Computed values

r2SCAN meta-GGA gives Al3Ga2As5 [R3m] a C13 of 35.20 GPa, a C33 of 153.0 GPa, a C44 of 40.57 GPa, a ν_H of 0.244, a H_V (empirical estimate) of 6.936 GPa and a longitudinal sound speed in the polycrystalline material of 5.602 km s⁻¹.

GGA-PBEsol gives Ti2GaO [R3m, #160] a C13 of 132.3 GPa, a C33 of 280.4 GPa, a C44 of 86.04 GPa, a ν_H of 0.301, a longitudinal sound speed in the polycrystalline material of 6.704 km s⁻¹ and a transverse acoustic velocity v_T in polycrystalline form of 3.577 km s⁻¹.

GGA-PBEsol gives Mo2PtRh [I4/mmm, #139] a C13 of 200.3 GPa, a C33 of 507.4 GPa, a C44 of 206.1 GPa, a ħω_p (directional average) of 6.831 eV, a ħω_p,ab of 7.151 eV and an unscreened plasma frequency along c of 6.141 eV.

HSE06 hybrid DFT predicts that FrScO2 [P6_3/mmc, #194] has a C13 of 30.09 GPa, a C33 of 190.2 GPa, a C44 of 25.41 GPa, a ν_H of 0.284, a longitudinal sound speed in the polycrystalline material of 4.742 km s⁻¹ and a transverse acoustic velocity v_T in polycrystalline form of 2.605 km s⁻¹.

GGA-PBEsol gives RbLi2AsBr6 [R-3, #148] a C13 of 5.87 GPa, a C33 of 19.73 GPa, a C44 of 4.42 GPa, a ν_H of 0.272, a longitudinal sound speed in the polycrystalline material of 2.588 km s⁻¹ and a transverse acoustic velocity v_T in polycrystalline form of 1.449 km s⁻¹.

GGA-PBEsol predicts that Ba2PI [R3m, #160] has a C13 of 17.14 GPa, a C33 of 49.84 GPa, a C44 of 14.24 GPa, a ν_H of 0.285, a longitudinal sound speed in the polycrystalline material of 3.160 km s⁻¹ and a transverse acoustic velocity v_T in polycrystalline form of 1.733 km s⁻¹.

GGA-PBEsol gives ScGe2NbO8 [I-4m2, #119] a C13 of 141.8 GPa, a C33 of 447.4 GPa, a C44 of 84.50 GPa, a ν_H of 0.320, a longitudinal sound speed in the polycrystalline material of 7.922 km s⁻¹ and a transverse acoustic velocity v_T in polycrystalline form of 4.080 km s⁻¹.

GGA-PBEsol gives KRhSe2 [P-3m1, #164] a C13 of 33.83 GPa, a C33 of 85.22 GPa, a C44 of 27.07 GPa, a ν_H of 0.276, a longitudinal sound speed in the polycrystalline material of 4.260 km s⁻¹ and a transverse acoustic velocity v_T in polycrystalline form of 2.368 km s⁻¹.

HSE06 hybrid DFT predicts that ScAgGa [P-6m2, #187] has a C13 of 47.56 GPa, a C33 of 125.0 GPa, a C44 of 45.68 GPa, a ν_H of 0.254, a longitudinal sound speed in the polycrystalline material of 4.918 km s⁻¹ and a transverse acoustic velocity v_T in polycrystalline form of 2.823 km s⁻¹.

optPBE-vdW gives ordered Cs1.5Rb0.5Se [P-4m2, #115] a C13 of 8.91 GPa, a C33 of 22.39 GPa, a C44 of 3.88 GPa, a ν_H of 0.337, a longitudinal sound speed in the polycrystalline material of 2.345 km s⁻¹ and a transverse acoustic velocity v_T in polycrystalline form of 1.162 km s⁻¹.

GGA-PBEsol gives BaZrP2 [R-3m, #166] a C13 of 56.33 GPa, a C33 of 153.3 GPa, a C44 of 62.95 GPa, a ν_H of 0.256, a longitudinal sound speed in the polycrystalline material of 5.190 km s⁻¹ and a transverse acoustic velocity v_T in polycrystalline form of 2.972 km s⁻¹.

GGA-PBEsol gives MgZn2S2Se [P3m1] a C13 of 41.67 GPa, a C33 of 117.4 GPa, a C44 of 18.59 GPa, a ν_H of 0.336, a longitudinal sound speed in the polycrystalline material of 5.057 km s⁻¹ and a transverse acoustic velocity v_T in polycrystalline form of 2.513 km s⁻¹.

GGA-PBEsol gives LiScSTe [P3m1, #156] a C13 of 27.83 GPa, a C33 of 70.27 GPa, a C44 of 3.71 GPa and a ν_H of 0.374.

GGA-PBEsol gives Au2Sn [I4/mmm, #139] a C13 of 98.78 GPa, a C33 of 202.4 GPa, a C44 of 27.27 GPa and a ν_H of 0.399.

HSE06 hybrid DFT predicts that RhNiMg2 [P4/mmm, #123] has a C13 of 85.27 GPa, a C33 of 169.3 GPa, a C44 of 78.19 GPa, a ν_H of 0.264, a longitudinal sound speed in the polycrystalline material of 5.648 km s⁻¹ and a transverse acoustic velocity v_T in polycrystalline form of 3.198 km s⁻¹.

r2SCAN meta-GGA predicts that InAl2SbAs2 [P3m1, #156] has a C13 of 32.46 GPa, a C33 of 123.5 GPa, a C44 of 30.52 GPa, a ν_H of 0.265, a H_V (empirical estimate) of 5.201 GPa and a longitudinal sound speed in the polycrystalline material of 4.874 km s⁻¹.

GGA-PBEsol gives Ca4AsSbO [I4mm, #107] a C13 of 27.80 GPa, a C33 of 86.92 GPa, a C44 of 33.55 GPa, a ν_H of 0.218, a longitudinal sound speed in the polycrystalline material of 5.260 km s⁻¹ and a transverse acoustic velocity v_T in polycrystalline form of 3.160 km s⁻¹.

GGA-PBEsol gives TlMgZnBO3Br2 [R3, #146] a C13 of 22.96 GPa, a C33 of 31.69 GPa, a C44 of 5.75 GPa, a ν_H of 0.346, a longitudinal sound speed in the polycrystalline material of 3.545 km s⁻¹ and a transverse acoustic velocity v_T in polycrystalline form of 1.720 km s⁻¹.

HSE06 hybrid DFT predicts that ZrZnGa2 [P4/mmm, #123] has a C13 of 60.17 GPa, a C33 of 222.1 GPa, a C44 of 67.95 GPa, a ν_H of 0.226, a longitudinal sound speed in the polycrystalline material of 5.296 km s⁻¹ and a transverse acoustic velocity v_T in polycrystalline form of 3.153 km s⁻¹.

HISS predicts that KSbS2 [P-3m1, #164] has a C13 of 22.97 GPa, a C33 of 81.68 GPa, a C44 of 20.92 GPa, a ν_H of 0.265, a longitudinal sound speed in the polycrystalline material of 4.667 km s⁻¹ and a transverse acoustic velocity v_T in polycrystalline form of 2.639 km s⁻¹.

GGA-PBEsol predicts that Mg3Cd2ZnS6 [P3m1, #156] has a C13 of 44.24 GPa, a C33 of 97.36 GPa, a C44 of 16.83 GPa, a ν_H of 0.359, a longitudinal sound speed in the polycrystalline material of 5.053 km s⁻¹ and a transverse acoustic velocity v_T in polycrystalline form of 2.373 km s⁻¹.

GGA-PBEsol predicts that GaAl6As7 [I-4m2, #119] has a C13 of 53.66 GPa, a C33 of 107.6 GPa, a C44 of 51.71 GPa, a ν_H of 0.265, a H_V (empirical estimate) of 6.052 GPa and a longitudinal sound speed in the polycrystalline material of 5.646 km s⁻¹.

GGA-PBEsol gives Ba2CoSi [R3m, #160] a C13 of 3.32 GPa, a C33 of 28.17 GPa, a C44 of 1.22 GPa and a ν_H of 0.363.

DFT-LDA predicts that NaLiSeO4 [I-4, #82] (remark: doubtful: it relaxed to a cell whose proportions differ from the given one's by over 8%) has a C13 of 31.88 GPa, a C33 of 32.05 GPa, a C44 of 3.88 GPa, a ν_H of 0.429, a longitudinal sound speed in the polycrystalline material of 3.845 km s⁻¹ and a transverse acoustic velocity v_T in polycrystalline form of 1.352 km s⁻¹.